Calculated properties

## Sc2PuI6 (C2/m)
r2SCAN+rVV10 results
hull distance: 9 meV atom⁻¹
crystal binding energy relative to isolated atoms: 3.65 eV per atom
density ρ: 5.79 g/cm^3
formation enthalpy with spin-orbit coupling: -1.297 eV per atom

## Ti$_2$Ba$_2$CsF$_{11}$ (I-4m2, tetragonal)
r2SCAN+U results
average Cs Bader charge: 0.95 e
average Ba Bader charge: 1.74 e
average Ti Bader charge: 2.18 e
average F Bader charge: -0.80 e

## Ca2Ir3Sn5 (Cmc21)
r²SCAN results
number of electrons in occupied 5d states per Ir atom: 8.3
barycentre of the filled part of the Ir 5d band referenced to the Fermi energy: -2.52 eV
number of electrons in occupied 5s states per Sn atom: 1.5
barycentre of the filled part of the Sn 5s band referenced to the Fermi energy: -7.64 eV
number of electrons in occupied 5p states per Sn atom: 2.8
barycentre of the filled part of the Sn 5p band referenced to the Fermi energy: -3.31 eV

## PbSr$_2$Cs$_3$Br$_9$ (P-3m1, trigonal)
r²SCAN results
r2SCAN band gap without spin-orbit coupling: 4.45 eV